Formula & Case & Theory & Remark & ΔEel(sextet → quartet) [eV] \\
\hline
gaseous MnCp(CO)(N2)⁺ & sextet, cation of: carbonyl(cyclopentadienyl)(dinitrogen)manganese & ωB97M-V//ωB97X-D3(BJ) & a ground state's spin is unsure & 0.19 \\